First-principles data

Lu2FeP2 (space group Pn-3m, no. 224)
functional: GGA-PBE
largest atomic moment: 1.89 μB
magnetisation: 0.24 T
size of the spin polarisation at Fermi level: 51 %
lead of parallel spins over the best other order: 41 meV per magnetic atom

Li8Sn (space group R-3)
functional: r²SCAN
largest atomic moment: 0.07 μB
magnetisation: 0.10 T
size of the spin polarisation at Fermi level: 24 %
lead of parallel spins over the best other order: 4 meV per magnetic atom

MnFeO3 (space group Cc, no. 9), double counting: following, kelvin: 600
functional: PBEsol+DMFT at 600 K
magnetic ions' share of the states at the poorer edge of the gap by DMFT, taken as 0 if there is no gap or a wide band sets it: 32 %

RbYO2 (space group R-3m, no. 166)
functional: DD-r²SCANH with spin-orbit coupling
excess of the least direct gap over the band gap by DD-r2SCANH: 0.19 eV